Formula  Space group  Functional  Result
LaCu2Sn2  I4/mmm  r2SCAN  closest Cu–Sn contact distance 2.59 Å; closest La–Sn contact distance 3.46 Å
Ti5Nb5Sn6  Amm2  r2SCAN  minimum Ti–Ti interatomic distance 2.63 Å; closest Ti–Sn contact distance 2.74 Å; closest Nb–Sn contact distance 2.79 Å; minimum Nb–Nb interatomic distance 2.83 Å
L21 Co2TiSn  -  r2SCAN  closest Co–Sn contact distance 2.62 Å; closest Co–Ti contact distance 2.62 Å
Pd2Pt5Ag  Pbam  r2SCAN  closest Pd–Ag contact distance 2.75 Å; closest Pd–Pt contact distance 2.75 Å; minimum Pt–Pt interatomic distance 2.75 Å
AgMgCl4  P2_1/c  r2SCAN+rVV10  closest Mg–Cl contact distance 2.47 Å; closest Ag–Cl contact distance 2.48 Å
CsLi3Cl4  Cmcm  r2SCAN  closest Li–Cl contact distance 2.37 Å; closest Cs–Cl contact distance 3.45 Å
Ca5Ga2Bi  I4/mcm  r2SCAN  minimum Ga–Ga interatomic distance 2.59 Å; closest Ca–Ga contact distance 3.10 Å; closest Ca–Bi contact distance 3.43 Å
PbRh2(SeO3)4  P1  r2SCAN  closest Se–O contact distance 1.69 Å; closest Rh–O contact distance 2.01 Å; closest Pb–O contact distance 2.48 Å